Calculated properties

compound & case & theory & remark & segregation energy at the most favorable site relative to the corresponding bulk CoSi₂ site, negative if segregating [eV] \\
\hline
fluorite CoSi₂ Σ11 (113)[11̄0] STGB containing Al substituted for Si & solute coverage of 1.07 nm⁻² & RPBE & not checked against measurements & -0.55 \\